[r2SCAN] elemental silicon (Si), interstitial Cl atom (Cl_{i}), charge state +1: d(Cl–Si) for the 2 closest Si atoms = 2.14 Å, 3rd to 4th shortest Cl–Si interatomic distance = 2.83 Å